Calculated properties

Q: What does DD-PBE0 on HSE06 geometries give for F on C's site in 4H-SiC [P63mc] (4H polytype, charge +2, spin 1/2, on the quasi-cubic site of C, about Cs symmetry, nucleus: Si with 4 C at 1.87 to 1.89 Å, 3.08 Å from the atom with the most spin) (remark: this charge is never the stable one; the isotropic part lacks core polarization)?
A: The isotropic ²⁹Si hyperfine coupling a is -25.2 MHz and the axial ²⁹Si hyperfine coupling b (A∥ = a + 2b) is -0.67 MHz.

Task: estimate the ωB97M-V//ωB97X-D3(BJ) result for the gas-phase dissociation SiH3F⁺ (in loosely held pieces) → SiH2F + H⁺ (remark: not checked against measurements).
Answer: dissociation energy at 0 K 6.37 eV

Q: What does PBEsol (partly with r2SCAN force constants) + T-matrix and Boltzmann transport give for Be incorporated on the Ga sublattice (BeGa) in GaN (charge -1, no free-carrier scattering, 1e20 defects/cm³, averaged over directions) (remark: the same calculation in r2SCAN missed its lab check on dopants that give free carriers; the defect's scattering is probably a little low)?
A: The lattice thermal conductivity at 200 K is 240 W/(m K), the lattice thermal conductivity at 400 K is 112 W/(m K) and the lattice thermal conductivity at 600 K is 74.7 W/(m K).

Q: What does PBEsol (partly with r2SCAN force constants) + T-matrix and Boltzmann transport give for a Zn dopant on a B site in cubic BAs [F-43m, cubic] (charge -1, no free-carrier scattering, 1e20 defects/cm³) (remark: the same calculation in r2SCAN missed its lab check on dopants that give free carriers)?
A: The reduction of the lattice thermal conductivity at 300 K is 87 % and the added thermal resistivity at 300 K is 5.5 m K/kW.